compound  system  theory  remark  result
non-crystalline InGaZnO4  O atom (bonded to 1 Ga and 3 Zn; 2.67 Å from the defect) at an O vacancy holding two H (charge +2; as one H on metal and a hydroxyl; the missing O was bonded to 3 In and 1 Zn; nearest metals In at 1.8 Å, Zn at 2.0 Å, In at 2.4 Å, In at 2.6 Å and Ga at 3.5 Å)  r²SCAN  such values missed their lab check; a learned potential made the glass; includes a lasting rearrangement of the glass  ¹⁷O C_Q -3.77 MHz; quadrupolar asymmetry parameter ηQ 0.41
pair of neutral Se and Sb atoms in vacuum  lab energies for Se on stationary Sb, classical scattering off the repulsive wall of the lowest electronic state found  scalar-relativistic r2SCAN  not checked against measurements  nuclear stopping cross section at 165 eV 387 eV Å²; nuclear stopping cross section at 495 eV 731 eV Å²; nuclear stopping cross section at 1649 eV 1360 eV Å²; nuclear stopping cross section at 4946 eV 2130 eV Å²
gas-phase reaction HN(CH3)2 + SiH(OSiH3)3 → H2 + Si(OSiH3)3(N(CH3)2)  second reactant: a molecular model of a hydride; surface modeled: silica  ωB97X-D3(BJ)  -  H-H distance (new bond in the first product) 0.76 Å; H-H Mayer bond order (new bond in the first product) 1.00; r_Si–N (new bond in product 2) 1.69 angstrom; second-product Mayer bond order for the newly created Si–N bond 1.21; Si Hirshfeld charge (reaction site, product 2) 0.57 e
a free-standing (101) film of 8 cation layers cut from polar orthorhombic (Pca21) ZrO2  polar axis c, with 3 NH3 taken up on each face per 37 Å² cell  r2SCAN+rVV10  not checked against measurements; it may have no barrier to the lower form; only metastable  avg. bond length (cation layer no. 1 from the +P surface) 2.143 angstrom; avg. bond length (cation layer no. 2 from the +P surface) 2.120 angstrom; avg. bond length (cation layer no. 3 from the +P surface) 2.128 angstrom; avg. bond length (cation layer no. 4 from the +P surface) 2.123 angstrom; avg. bond length (cation layer no. 5 from the +P surface) 2.135 angstrom; avg. bond length (cation layer no. 6 from the +P surface) 2.139 angstrom
SiH3/ZrSi2(021) adlayer (Si-terminated substrate, axes c < a < b)  slab cell with a surface area of 0.92 nm²  r2SCAN+rVV10//rev-vdW-DF2  not checked against measurements  average formation energy per adsorbate at a coverage of 1.1 nm⁻², relative to gas-phase SiH4 and H2 -1.24 eV; average formation energy per adsorbate at a coverage of 2.2 nm⁻², relative to gas-phase SiH4 and H2 -1.17 eV; average formation energy per adsorbate at a coverage of 3.3 nm⁻², relative to gas-phase SiH4 and H2 -0.98 eV; average formation energy per adsorbate at a coverage of 4.4 nm⁻², relative to gas-phase SiH4 and H2 -0.90 eV; average formation energy per adsorbate at a coverage of 5.5 nm⁻², relative to gas-phase SiH4 and H2 -0.84 eV; average formation energy per adsorbate at a coverage of 6.6 nm⁻², relative to gas-phase SiH4 and H2 -0.77 eV
gas-phase reaction BCl3 + H2S → BCl2(SH) + HCl  -  PBE0-D3(BJ)  not checked against measurements; the barrier from the reactants' complex may be much higher  ΔH‡ (298 K), one step, relative to separated reactants 66.1 kJ mol⁻¹; single-step activation entropy from isolated reactants at T = 298 K, p = 1 bar -141 J/(mol K)
reaction ScCp2Cl* + H* → ScCpCl* + CpH* on Sc/Si-terminated ScSi(010) (axes c < a < b)  -  harmonic transition-state theory on optB88-vdW//rev-vdW-DF2  the same calculation in rev-vdW-DF2 missed its lab check on barriers; the program warned about an electronic state; the saddle is only one stage's, and another may be higher; DFT didn't follow the whole path  300 °C reverse rate constant per site at unit coverages, log10(k/s⁻¹) 9.7
Cl–Si(100)(2×1) with one Si–Cl bond per dimer atom  O atom (in C4H12HfO4; bonded to C and Hf; one of 2 alike) of reacted Hf(OMe)4 (turned into C4H12Cl2HfO4 (with Cl2 from the slab, on Si)), at a coverage of 0.85/nm²  PBEsol ΔSCF on r2SCAN+rVV10 geometries  not checked against measurements; other products may be lower  O 1s BE shift (ref. O bound to C and Hf in Hf(OMe)4 vapor) -0.33 eV
fluorinated alpha-Al2O3(0001), 10.2 F/nm²  reaction Al(CH3)2* + F* + Al(CH3)3(g) → Al(CH3)3* + AlF(CH3)2(g) at a top Al atom (originally bonded to 3 F and 3 O), rebuilt surface structure, A_cell = 1.37 nm²  ωB97M-V//r2SCAN+rVV10  not checked against measurements; a state may be metastable; the starting site has a lower form; the surface has many rebuilt forms, and lower ones may exist  ΔE_uptake of the ligand 0.08 eV
gas-phase dissociative ionization e⁻ + SiI(NMe2)3 → SiI(NMe2)2 + NMe2⁺ + 2 e⁻  -  PBE0-D3(BJ)//ωB97X-D3(BJ)  not checked against measurements; a ground state's spin is unsure; the ion is taken intact, though it has a lower isomer  thermochemical reaction threshold ΔE(0 K) 12.56 eV
bare monoclinic HfO2(-111)  band of the skeletal bend at Hf bonded to three Cl and two O (mixed with the antisymmetric Hf-O stretch of O bonded to three Hf; skeletal bend at Hf bonded to Cl and six O; the higher in wavenumber of 2 such; one mode per cell) at the reacting site after the step HfCl4 → HfCl3* + Cl*, 1.3 nm² cell  rev-vdW-DF2  not checked against measurements; the product may have lower forms; less sure, as it couples to atoms that were held  surface-normal component of the infrared intensity per cell 28 km/mol
gas-phase ligand-exchange reaction Hf(CH3O)4 + BH3 → HfH(CH3O)3 + BH2OCH3  -  collision-limit rate theory on r2SCAN-D4//ωB97X-D3(BJ)  not checked against measurements; no saddle was found, and the real rate may be far lower; the pair may be trapped as a complex  log10 of an upper limit on the rate constant (cm³ molecule⁻¹ s⁻¹) at 100 °C in the high-pressure limit -9.4; log10 of an upper limit on the rate constant (cm³ molecule⁻¹ s⁻¹) at 200 °C in the high-pressure limit -9.3; log10 of an upper limit on the rate constant (cm³ molecule⁻¹ s⁻¹) at 300 °C in the high-pressure limit -9.2; log10 of an upper limit on the rate constant (cm³ molecule⁻¹ s⁻¹) at 400 °C in the high-pressure limit -9.1